Within r²SCAN, the (10-10) surface of SmCuSn in P63mc (ending in CuSn over 2 Sm) is found to have a Δz of surface Cu (positive away from the slab center) of -0.23 Å and a Δz of surface Sn (positive away from the slab center) of 0.02 Å. Within HSE, Si on Ga's site next to a vacancy of As in CuAu-I ordered InGaAs2 in P-4m2 (an ordered alloy) (remark: shallow levels aren't counted) is found to have a most positive stable charge state of 2 e and a most negative thermodynamically stable charge state of 0 e. Nitrogen substituting for arsenic (N<sub>As</sub>) in Sr<sub>3</sub>Si<sub>2</sub>As<sub>4</sub> in C2/c (site 8f at 0.25 0.2 0.28, in the growth that favours it most) was studied in r²SCAN+rVV10 with HSE06 band edges, where its formation energy (E<sub>F</sub> = E<sub>g</sub>/2) equals 1.82 eV. The (11-20) surface of Cu<sub>2</sub>Al<sub>3</sub> in P-3m1 (outermost layer Cu<sub>2</sub>Al<sub>3</sub>, subsurface Cu<sub>2</sub>Al<sub>3</sub>) was studied in r²SCAN, where its workfunction equals 4.56 eV. Within r²SCAN, the (01-12) surface of rhombohedral K<sub>2</sub>LiAlF<sub>6</sub> in R-3m (outermost layer K, subsurface F) is found to have an offset of occupied surface levels above the VB edge of 0.17 eV and an azimuthally averaged tensile surface stress of 0.3 N/m. The (100) surface of Sr<sub>2</sub>MnMoO<sub>6</sub> in I4/m (outermost layer half a plane of O, subsurface half a plane of O and Sr<sub>2</sub>MnMoO<sub>2</sub>) was studied in r²SCAN+U, where its Δz of surface O (positive away from the slab center) equals -0.22 Å. Within HSE, a nickel-site vacancy (V<sub>Ni</sub>) in Ta<sub>2</sub>Ni<sub>3</sub>S<sub>8</sub> in Pbam (site 2a at 0 0 0) is found to have a (0/-) thermodynamic transition level above the valence band edge of 0.45 eV, a (0/-) thermodynamic transition level below the conduction band edge of 0.64 eV, a (-/2-) thermodynamic transition level above the valence band edge of 0.80 eV and a (-/2-) thermodynamic transition level below the conduction band edge of 0.29 eV. Fluorine substituting for oxygen (F<sub>O</sub>) in palladium dinitrate in P2<sub>1</sub>/c (site 4e at 0.03 0.19 0.21) was studied in r²SCAN+rVV10 with HSE06 band edges (remark: further charges may be stable), where its (0/-) thermodynamic transition level above the valence band edge equals 2.01 eV and its (0/-) thermodynamic transition level below the conduction band edge equals 1.53 eV.